Calculated properties

[GW (G0W0@r2SCAN)] BeTe (beryllium telluride) (P4_2/mnm, No. 136): median optical transition energy = 6.369 eV